Crystal  Space group  Method  Density ρ [g/cm^3]  Energy above the convex hull of competing phases [meV/atom]  Energy of cohesion [eV/atom]  N(E_F) [per eV per atom]
triclinic Au₂VSb  No. 2  r2SCAN+rVV10  12.27  72  3.91  0.25